| compound | system | method | remark | binding energy of occupied level 1 (counted from the highest, with levels of like energy grouped) [eV] | binding energy of occupied level 2 (counted from the highest, with levels of like energy grouped) [eV] | binding energy of occupied level 3 (counted from the highest, with levels of like energy grouped) [eV] | binding energy of occupied level 4 (counted from the highest, with levels of like energy grouped) [eV] | binding energy of occupied level 5 (counted from the highest, with levels of like energy grouped) [eV] | binding energy of occupied level 6 (counted from the highest, with levels of like energy grouped) [eV] |
|---|---|---|---|---|---|---|---|---|---|
| gaseous Ni(CNMe) | name: (methyl isocyanide)nickel | G0W0@ωB97X-D3(BJ)//ωB97X-D3(BJ) | not checked against measurements | 6.0 | 6.0 | 6.6 | 12.2 | 13.6 | 16.2 |